{"formula": "W(110)/a-Al2O3/W(110) MIM structure with 6.2 added oxygen atoms per nm²", "case": "mean line of the regular Al atoms 3 to 5.5 Å from the metal in the amorphous Al2O3 in a stack", "xc": "LAK ΔSCF on r2SCAN geometries", "remark": "one small model of the interface; the stack has a lower, rebuilt form; the oxide's binding energies are probably too high", "XPS binding energy of Al 2p with respect to the Fermi level, calibrated to a single experimental line [eV]": 75.54}
{"formula": "Al2O3 (amorphous) between the (111) faces of two platinum electrodes", "case": "Al atom (bonded to 4 O at 1.75 to 1.81 Å; 5.4 Å into the amorphous Al2O3 from the electrode's outer plane) in a stack", "xc": "PBEsol ΔSCF on r2SCAN geometries", "remark": "atoms' shifts narrowly missed their lab check; one small model of the interface; the oxide's binding energies are probably too high", "XPS binding energy of Al 2p with respect to the Fermi level, calibrated to a single experimental line [eV]": 74.41}
{"formula": "Ti3AlC(001)/m-HfO2(001)/Ti3AlC(001) stack", "case": "Al atom (bonded to 7 Ti at 2.80 to 3.05 Å and 1 Hf at 3.36 Å; in the electrode's outer plane) in a stack", "xc": "PBEsol ΔSCF on r2SCAN geometries", "remark": "atoms' shifts narrowly missed their lab check; one small model of the interface; the stack's own moments are left out", "XPS binding energy of Al 2p with respect to the Fermi level, calibrated to a single experimental line [eV]": 72.58}
{"formula": "amorphous Al2O3 capacitor with TiN(001) electrodes and 5.2 excess O atoms per nm²", "case": "Al atom (bonded to 4 O at 1.78 to 1.80 Å; 3.2 Å into the amorphous Al2O3 from the electrode's outer plane) in a stack", "xc": "r2SCAN ΔSCF", "remark": "atoms' shifts narrowly missed their lab check; one small model of the interface; the stack has a lower, rebuilt form; the oxide's binding energies are probably too high", "XPS binding energy of Al 2p with respect to the Fermi level, calibrated to a single experimental line [eV]": 74.13}
{"formula": "monoclinic ZrO2(010) between TiN(001) electrodes with 5.5 more O per nm²", "case": "added Al atom (bonded to 6 O at 1.82 to 2.08 Å; 2.0 Å into the monoclinic ZrO2(010) from the electrode's outer plane) at Al on N's site (2.0 Å into the monoclinic ZrO2(010) from the electrode's outer plane) in a stack", "xc": "r2SCAN ΔSCF", "remark": "atoms' shifts narrowly missed their lab check; one small model of the interface; includes a wider rearrangement of the stack; atoms move off their sites; the oxide's binding energies are probably too high", "XPS binding energy of Al 2p with respect to the Fermi level, calibrated to a single experimental line [eV]": 74.80}